DFT results

With r2SCAN meta-GGA, we obtain for ScNiRu2B (#123) a perceptual lightness L* of 77, a CIELAB red-green coordinate a* of 0.00, a CIE 1976 b* coordinate of 0.00 and a chroma in the CIE L*a*b* colour space of 0.00.

Calculations on BiPtGaO6 (#163) with r2SCAN meta-GGA yield a perceptual lightness L* of 50, a CIELAB red-green coordinate a* of -1, a CIE 1976 b* coordinate of -5 and a chroma in the CIE L*a*b* colour space of 6.